PBE+D3(BJ) run on SiSSe (P3m1) (remark: doubtful) finished: single-crystal elastic constant C11 = 182.8 GPa
PET-OMAD-S (machine-learned potential) run on Zn6AlSb (R-3m) finished: single-crystal elastic constant C11 = 82.41 GPa, single-crystal elastic constant C12 = 82.42 GPa, single-crystal elastic constant C13 = 53.20 GPa, single-crystal elastic constant C33 = 73.79 GPa, single-crystal elastic constant C44 = 0.30 GPa
MACE-MPA-0 (machine-learned potential) run on Co3Pd3Sn2 (R3m) finished: single-crystal elastic constant C11 = 190.3 GPa, single-crystal elastic constant C12 = 163.1 GPa, single-crystal elastic constant C13 = 101.6 GPa, single-crystal elastic constant C33 = 212.0 GPa, single-crystal elastic constant C44 = 10.96 GPa
MACE-MPA-0 (machine-learned potential) run on CdCo2SiO6 (P-3m1) (remark: doubtful: it relaxed to a cell whose proportions differ from the given one's by over 8%) finished: single-crystal elastic constant C11 = 110.4 GPa, single-crystal elastic constant C12 = 125.3 GPa, single-crystal elastic constant C13 = 113.5 GPa, single-crystal elastic constant C33 = 239.5 GPa, single-crystal elastic constant C44 = 41.88 GPa
MACE-MPA-0 (machine-learned potential) run on Zn3PbTe4 (P63mc) finished: single-crystal elastic constant C11 = 27.66 GPa, single-crystal elastic constant C12 = 32.48 GPa, single-crystal elastic constant C13 = 26.98 GPa, single-crystal elastic constant C33 = 45.33 GPa, single-crystal elastic constant C44 = -10.24 GPa
PET-OMat-S (machine-learned potential) run on Al4NPSb2 (R3m) finished: single-crystal elastic constant C11 = -1.84 GPa, single-crystal elastic constant C12 = 126.4 GPa, single-crystal elastic constant C13 = 44.19 GPa, single-crystal elastic constant C33 = 144.5 GPa, single-crystal elastic constant C44 = 20.83 GPa
MACE-MPA-0 (machine-learned potential) run on Al2O2Te (I4/mmm) finished: single-crystal elastic constant C11 = 148.2 GPa, single-crystal elastic constant C12 = 121.3 GPa, single-crystal elastic constant C13 = 15.25 GPa, single-crystal elastic constant C33 = 72.19 GPa, single-crystal elastic constant C44 = -14.63 GPa
PET-OMat-S (machine-learned potential) run on Pd2Ni2GeSi (P-6m2) finished: single-crystal elastic constant C11 = 74.32 GPa, single-crystal elastic constant C12 = 369.5 GPa, single-crystal elastic constant C13 = 100.8 GPa, single-crystal elastic constant C33 = 238.3 GPa, single-crystal elastic constant C44 = 22.71 GPa
EAM (force field) run on AuTa (P4/mmm), at the lattice parameters of AuCu finished: single-crystal elastic constant C11 = 460.6 GPa, single-crystal elastic constant C12 = 252.6 GPa, single-crystal elastic constant C13 = 432.3 GPa, single-crystal elastic constant C33 = 485.9 GPa, single-crystal elastic constant C44 = 166.4 GPa
PET-OMat-S (machine-learned potential) run on Na3ZnYSe4 (P-43m) finished: single-crystal elastic constant C11 = 40.61 GPa, single-crystal elastic constant C12 = 28.06 GPa, single-crystal elastic constant C44 = 0.25 GPa
PET-OMAD-S+D3(BJ) (machine-learned potential) run on PbSnP2 (R3m) finished: single-crystal elastic constant C11 = 71.69 GPa, single-crystal elastic constant C12 = 21.17 GPa, single-crystal elastic constant C13 = 9.89 GPa, single-crystal elastic constant C33 = 49.32 GPa, single-crystal elastic constant C44 = -13.03 GPa
PBEsol run on ScN (P63mc), on the lattice of GaN finished: single-crystal elastic constant C11 = 345.9 GPa, single-crystal elastic constant C12 = 308.5 GPa, single-crystal elastic constant C13 = 322.0 GPa, single-crystal elastic constant C33 = 251.1 GPa, single-crystal elastic constant C44 = 29.32 GPa
r2SCAN run on bcc La (remark: doubtful: the cell is unstable against strain in DFT) finished: single-crystal elastic constant C11 = -16.81 GPa, single-crystal elastic constant C12 = 46.32 GPa, single-crystal elastic constant C44 = 2.88 GPa [measured: C44 10 GPa (bcc, bcc phase, stabilised by temperature)]
PET-OMat-S (machine-learned potential) run on δ-ZrH2 (Fm-3m) (remark: doubtful: the cell is unstable against strain in DFT) finished: single-crystal elastic constant C11 = 102.9 GPa, single-crystal elastic constant C12 = 137.2 GPa, single-crystal elastic constant C44 = 20.37 GPa
rev-vdW-DF2 run on MgSn3O4 (P4mm) (remark: doubtful: the cell is unstable against strain in DFT) finished: single-crystal elastic constant C11 = 100.8 GPa, single-crystal elastic constant C12 = 75.84 GPa, single-crystal elastic constant C13 = 10.80 GPa, single-crystal elastic constant C33 = 18.81 GPa, single-crystal elastic constant C44 = -7.19 GPa
EAM (force field) run on CoAg (Pm-3m) finished: single-crystal elastic constant C11 = 107.4 GPa, single-crystal elastic constant C12 = 133.7 GPa, single-crystal elastic constant C44 = 73.10 GPa
PBE run on Ag2FBr (P4/nmm) (remark: doubtful: the cell is unstable against strain in DFT) finished: single-crystal elastic constant C11 = 36.37 GPa, single-crystal elastic constant C12 = 25.67 GPa, single-crystal elastic constant C13 = 22.02 GPa, single-crystal elastic constant C33 = 13.73 GPa, single-crystal elastic constant C44 = -5.52 GPa
PET-OMat-S (machine-learned potential) run on TiWAl (P-6m2) finished: single-crystal elastic constant C11 = 316.4 GPa, single-crystal elastic constant C12 = 103.9 GPa, single-crystal elastic constant C13 = 81.55 GPa, single-crystal elastic constant C33 = 372.5 GPa, single-crystal elastic constant C44 = -7.08 GPa
MACE-MPA-0 (machine-learned potential) run on CsLiI2 (P-3m1) finished: single-crystal elastic constant C11 = 19.88 GPa, single-crystal elastic constant C12 = 8.42 GPa, single-crystal elastic constant C13 = 7.40 GPa, single-crystal elastic constant C33 = 32.34 GPa, single-crystal elastic constant C44 = 5.88 GPa
MACE-MPA-0 (machine-learned potential) run on bcc Ti finished: single-crystal elastic constant C11 = 71.15 GPa, single-crystal elastic constant C12 = 94.92 GPa, single-crystal elastic constant C44 = 31.87 GPa
PBE run on MgPbZn2Te4 (P-4m2) (remark: doubtful: the cell is unstable against strain in DFT) finished: single-crystal elastic constant C11 = 52.00 GPa, single-crystal elastic constant C12 = 17.85 GPa, single-crystal elastic constant C13 = 30.09 GPa, single-crystal elastic constant C33 = 53.83 GPa, single-crystal elastic constant C44 = -75.13 GPa
PET-OMat-S (machine-learned potential) run on Ru7Ni (Im-3m) finished: single-crystal elastic constant C11 = 58.31 GPa, single-crystal elastic constant C12 = 334.6 GPa, single-crystal elastic constant C44 = 137.2 GPa
MACE-MPA-0 (machine-learned potential) run on AuInPtSn (F-43m) finished: single-crystal elastic constant C11 = 98.07 GPa, single-crystal elastic constant C12 = 82.33 GPa, single-crystal elastic constant C44 = -5.39 GPa
MACE-MPA-0 (machine-learned potential) run on AgPd2Sn (F-43m) finished: single-crystal elastic constant C11 = 98.43 GPa, single-crystal elastic constant C12 = 122.4 GPa, single-crystal elastic constant C44 = 57.20 GPa